O vacancy with added F near the interface of SiO2 on the polar faces of 4H-SiC (model 3), 0.8 Å into a-SiO2 from interface 1 (a-SiO2 on Si-face (0001) 4H-SiC) / TASK (remark: one site in one model; the passivant doesn't stay bonded at the defect; its depth differs with its charge; the same calculation in HSE06 missed its lab check) / thermodynamic transition level ε(+1/0) relative to the 4H-SiC valence band maximum 1.41 eV
C at an interstitial site near the interface between (0001)-oriented 4H-SiC and its Al2O3 overlayer, d = 0.5 Å into a-Al2O3, interface 2 (4H-SiC C face, (000-1)), 1C+3Si bonded at charge +2, 2Al+1C+1Si bonded at charge -4 / HSE06 (remark: one site in one model; a metastable level; includes a wider rearrangement of the stack; involves a charge that breaks a bond of the interface's own; not converged with the cell's size; this method missed its lab check) / thermodynamic transition level ε(0/-1) relative to the 4H-SiC valence band maximum 2.05 eV / 0/-1 transition level below the CBM of 4H-SiC 1.08 eV / (0/-1) charge transition level above the VBM of amorphous Al2O3 4.46 eV / thermodynamic transition level (0/-1), energy below the conduction band minimum of amorphous Al2O3 0.98 eV / thermodynamic transition level ε(-1/-2) relative to the 4H-SiC valence band maximum 0.93 eV / -1/-2 transition level below the CBM of 4H-SiC 2.21 eV